Calculated properties

| Formula | Space group | Case | Functional | Result |
|---|---|---|---|---|
| GeBi₂S₂Te₂ | R3m | - | DFT (LDA) | E_form -0.25 eV/atom |
| PdSi | P2₁3 | (001) surface, 9.8 Å slab | WC | density of states within about 0.2 eV of the Fermi energy 0.366 states/eV per atom |